* Ti<sub>2</sub>AlC MAX phase, Sb dopant on an Al site (Sb<sub>Al</sub>), 1 of 8 replaced: DFT (PBEsol) substitution energy -0.70 eV
* Ni8Sb (I4/mmm), (100) surface, 11.3 Å film: r2SCAN meta-GGA computed electronic band gap 0.00 eV
* Ga4PSb3 (R3m), Sn substituting for Ga (site 1 of 4), 1 in 16: r2SCAN meta-GGA unit-cell parameter a 4.262 Å, c 41.52 Å, average distance from the impurity site to the 4 nearest atoms 2.718 Å, per-atom volume change ΔV/V<sub>0</sub> 2.165 %
* monoclinic MgCu<sub>2</sub>SiS<sub>2</sub>Se<sub>2</sub> (#5), neutral Si-on-Mg antisite defect (Si<sub>Mg</sub>), supercell size: 32 atoms, reference: pure elements: HSE06 hybrid DFT defect formation energy 4.16 eV
* trigonal ScNiAl (#157): optB88-vdW density of electronic states g(E) within roughly 0.4 eV on either side of the Fermi level 0.715 states/eV per atom
* Ac2SiBr2, neutral Si-on-Br antisite in a sheet, 35-atom cell: HSE06 hybrid DFT (remark: doubtful) ionization potential (IP) 3.93 eV
* Yb2CdS4 (I41/amd): HSE06 hybrid DFT density of electronic states g(E) within roughly 0.4 eV on either side of the Fermi level 0.544 states/eV per atom
* orthorhombic K<sub>2</sub>PdS<sub>2</sub> (#71), (100) surface, d<sub>slab</sub> = 7.2 Å: HISS computed electronic band gap 1.33 eV
* tetragonal Zr<sub>2</sub>FePd<sub>9</sub> (#123), vanadium dopant on a Zr site, 1 of 4 replaced: DFT (PBEsol) density of electronic states g(E) within roughly 0.4 eV on either side of the Fermi level 0.623 states/eV per atom, spin polarization near the Fermi level -13.23 %, total magnetization of the cell 9.598 μB, maximum site-projected spin moment 3.434 μB
* tetragonal VPd<sub>9</sub>Sn<sub>2</sub> (#123), Si dopant on a Sn site (Si<sub>Sn</sub>), 1 of 4 replaced: r²SCAN+D3(BJ)-ATM density of electronic states g(E) within roughly 0.4 eV on either side of the Fermi level 0.487 states/eV per atom, spin polarization near the Fermi level 33.40 %, maximum site-projected spin moment 1.643 μB
* cubic LiEuH<sub>3</sub> (#221), Na dopant on a Li site (Na<sub>Li</sub>), 1 of 7 replaced: DFT (PBEsol) density of electronic states g(E) within roughly 0.4 eV on either side of the Fermi level 1.110 states/eV per atom, spin polarization near the Fermi level 99.47 %, total magnetization of the cell 49 μB, maximum site-projected spin moment 6.766 μB
* Ru4Ni (Immm), (010) surface, 5.5 Å film: r2SCAN meta-GGA E<sub>surf</sub> 3.19 J m⁻²
* monoclinic AuZn<sub>5</sub> (#11), (010) surface, d<sub>slab</sub> = 12.0 Å: r2SCAN meta-GGA mean nearest-neighbor separation 2.590 Å, slab thickness between the outermost nuclei 10.58 Å, minimum interatomic distance 2.542 Å
* cubic HfFeRhAl (#216): DFT (PBEsol) unit-cell parameter a 6.093 Å, density ρ 10.69 g/cc, mean nearest-neighbor separation 2.639 Å, minimum interatomic distance 2.639 Å
* AlB2-type BaGa<sub>2</sub>: DFT (PBEsol) density of electronic states g(E) within roughly 0.2 eV on either side of the Fermi level 0.680 states/eV per atom, average v<sub>F</sub> 2.837 10⁵ m/s
* trigonal In<sub>2</sub>GaPSb<sub>2</sub> (#156): MACE-MPA-0 (machine-learned potential) volume per atom 30.7 Å³/atom